Simulation summary

Compound  Symmetry  System  Functional  Surface energy [J m-2]
monoclinic sodium hydroxide(010)  P2₁/m, no. 11  slab thickness = 11.8 Å  DFT (r2SCAN)  0.51